Computed values

* gas-phase proton-transfer ligand exchange between MoO2Cl2 and CH3C(O)OH forming MoO2(CH3C(O)O)Cl + HCl: CCSD(T)//ωB97X-D3(BJ) (remark: the same calculation in ωB97M-V missed its lab check on activation energies; its basis overbinds saddles with such heavy atoms, so the barrier is probably too low) ΔH‡(298 K) relative to separated reactants on the singlet surface 16.0 kJ/mol
* gas-phase protolysis Rh(hfac)(CO)2 + CH3CH(CH3)OH → Rh(CH3CH(CH3)O)(CO)2 + Hhfac, Hhfac: hexafluoroacetylacetone (enol), hfac: hexafluoroacetylacetonate: r²SCAN-D4//ωB97X-D3(BJ) (remark: the same calculation in ωB97M-V missed its lab check on activation energies; a lower saddle may exist) ΔH‡(298 K) relative to separated reactants on the singlet surface 132.7 kJ/mol
* gas-phase oxidative addition Ru(cod)(CO)2 + CH3OH -> RuH(CH3O)(cod)(CO)2 (cod = 1,5-cyclooctadiene), cod: 1,5-cyclooctadiene: ωB97M-V//ωB97X-D3(BJ) (remark: this method missed its lab check on activation energies) ΔH‡(298 K) relative to separated reactants on the singlet surface 56.9 kJ/mol
* gas-phase reaction of copper N,N'-dimethylacetamidinate, Cu(Me-amd), with atomic chlorine to form Cu(CH3NC(CH2)NCH3) and HCl, Me-amd: N,N'-dimethylacetamidinate: ωB97M-V//ωB97X-D3(BJ) (remark: this method missed its lab check on activation energies) ΔH‡(298 K) relative to separated reactants on the doublet surface -13.1 kJ/mol
* Sn(OH)2Cl2 + H2O → Sn(OH)3Cl + HCl (gas-phase protonolysis): ωB97M-V//ωB97X-D3(BJ) (remark: this method missed its lab check on activation energies; the saddle lies below the separated products) ΔH‡(298 K) relative to separated reactants on the singlet surface 35.7 kJ/mol
* the gas-phase protolysis Ru(OH)Cl3 + H2O → Ru(OH)2Cl2 + HCl: PBE0-D3(BJ)//ωB97X-D3(BJ) (remark: the same calculation in ωB97M-V missed its lab check on activation energies; the saddle lies below the separated products) ΔH‡(298 K) relative to separated reactants on the singlet surface -2.3 kJ/mol
* the gas-phase ligand exchange GeCl(CH3)3 + Al(CH3)3 → Ge(CH3)4 + Al(CH3)2Cl: PBE0-D3(BJ)//ωB97X-D3(BJ) (remark: not checked against measurements) ΔH‡(298 K) relative to separated reactants on the singlet surface 57.5 kJ/mol
* the gas-phase addition Mo((CH3)3CN)2(N(CH3)2)2 + N2H4 → Mo((CH3)3CNH)((CH3)3CN)(N(CH3)2)2(NH2NH): PW6B95-D3(BJ)//ωB97X-D3(BJ) (remark: not checked against measurements) ΔH‡(298 K) relative to separated reactants on the singlet surface 98.5 kJ/mol
* SiCl(CH3)(OCH3)2 + CH3OH → SiCl(OCH3)3 + CH4 (gas-phase protonolysis): PBE0-D3(BJ)//ωB97X-D3(BJ) (remark: the same calculation in ωB97M-V missed its lab check on activation energies) ΔH‡(298 K) relative to separated reactants on the singlet surface 148.4 kJ/mol
* the gas-phase protolysis SiH2I2 + HN(CH3)2 → SiHI2N(CH3)2 + H2: r²SCAN-D4//ωB97X-D3(BJ) (remark: the same calculation in ωB97M-V missed its lab check on activation energies) ΔH‡(298 K) relative to separated reactants on the singlet surface 98.0 kJ/mol
* gas-phase reaction HfCp2Cl2 + SiH(OSiH3)3 → HfHCpCl2 + Si(OSiH3)3(cyclo[CHCHCHCHCH]), second reactant: a molecular model of a hydride; surface modeled: silica: PW6B95-D3(BJ)//ωB97X-D3(BJ) (remark: not checked against measurements) ΔH‡(298 K) relative to separated reactants on the singlet surface 156.0 kJ/mol
* gas-phase reaction Mo(cyclo[CH2CHCHCHCHCHCH])(CO)2 + Si(OH)2(OSiH3)2 → MoH(cyclo[CH2CHCHCHCHCHCH])(OSi(OH)(OSiH3)2)(CO)2, second reactant: a molecular model of a geminal silanol; surface modeled: silica: PBE0-D3(BJ)//ωB97X-D3(BJ) (remark: not checked against measurements) ΔH‡(298 K) relative to separated reactants on the singlet surface -17.5 kJ/mol